Calculated properties

According to r2SCAN+U, MnTeO$_4$ [I4$_1$md, no. 109] has a shear modulus of 63 GPa and a Young's modulus of 169 GPa.
According to r2SCAN+rVV10, NaHgAs [Fddd, no. 70] has a volume of 28 Å³ per atom.
According to r2SCAN+rVV10, Ba2As [I4/mmm] has a density of 4.84 g/cm³, an energy above competing phases of 31 meV/atom, a cohesive energy of 3.62 eV/atom and a states at Fermi level of 0.23 per eV per atom.
According to DFT-r2SCAN, Na$_2$Be$_2$Ni$_7$ScAl$_{12}$O$_{36}$ [Pm, no. 6] (elements: Al and Ni) has an energy of the cheapest swap of Al and Ni of -0.24 eV.